{"formula": "Sn6CuAg5", "sg": "R-3", "xc": "AM05", "electronic density of states near the Fermi level (within about 0.4 eV) [states/eV per atom]": 0.381}
{"formula": "NpGe3", "sg": "P4/mmm", "xc": "HSE06", "electronic density of states near the Fermi level (within about 0.4 eV) [states/eV per atom]": 0.408, "maximum site-projected spin moment [Bohr magnetons]": 3.386}